Ga3AlO6 (R3), neutral Ga vacancy (site 1 of 3), 40-atom cell by LDA => net spin moment of the cell 3 μB, largest spin moment on one atom 0.500 μB
GaAlO3 (P-1), Pb_Al, 1-in-6 replacement by GGA-PBEsol (remark: doubtful) => net spin moment of the cell 0.955 μB
Al3La3N2O6 (Cm), neutral V_Al (4-fold site), 28-atom supercell by PBE+D3 => net spin moment of the cell 3 μB, largest spin moment on one atom 1.256 μB
ordered Hf0.25Zr0.75O2 (Amm2), N_O (site 1 of 6), N doping level: 12.5% by vdW-DF-C09 => net spin moment of the cell 1 μB, largest spin moment on one atom 0.613 μB